Computed values

compound & system & theory & largest Cl-Zr-Cl angle [degrees] \\
\hline
gaseous ZrCl4(CO)⁻ & doublet, anion of: carbonyltetrachlorozirconium & ωB97X-D3(BJ) & 143 \\